First-principles data

G0W0 from r²SCAN predicts that CaAl2Se2S2 [R-3m] has an onset of fast impact ionization (II) by conduction electrons in one-shot GW of 8.3 eV, a computed G0W0 band gap used for the impact ionization rates of 3.61 eV, a hole energy at the onset of rapid impact ionization from G₀W₀ of 11.7 eV and a one-shot GW lifetime of electrons 15 eV above the bottom of the conduction band of 0.67 fs. r2SCAN gives Sr2ZnGe2O7 [P-421m] a net magnetization of 0.00 Bohr magnetons per atom.